Si3CO8 (C2, #5) was studied in GGA-PBE, where its electron effective mass m* equals 0.53 mₑ.
Within rVV10, InB2As3 (Fmm2, #42) is found to have a heat of formation of 0.5 eV per atom.
Within r²SCAN, HfZr2N3 (P-3m1, #164) (uniaxially strained by +0.5% along [11-20]) is found to have a unit cell dimension a of 3.168 Å, a c-axis length of 16.39 Å, a crystal density of 9.360 g/cm3, an avg. NN distance rNN of 2.273 Å, a minimum first-shell coordination distance d_min of N of 2.257 Å and a longest N–X distance (X = first-shell neighbor) of 2.306 Å.
Within GGA-PBE, SrY2Si2 (P4mm, #99) (uniaxially strained by +1% along [001]) is found to have a mean lateral strain ε_lat of -0.341 %.
Within r²SCAN, Cu2Cd5 (P63/mmc, #194) is found to have a D(E) averaged from about 0.4 eV below to about 0.4 eV above EF of 0.243 states/eV per atom.
Within GGA-PBEsol, WRuIrCo (Pmmm) is found to have a heat of formation of -0.2 eV per atom.
Within WC, LuAl3O6 (R3, #146) (remark: doubtful: it includes the strain energy of another functional's geometry) is found to have a heat of formation of -3.1 eV per atom.
Within GGA-PBE, SrBiCuSe3 (Cmcm, #63) is found to have a cell volume per atom of 26 Å^3/atom.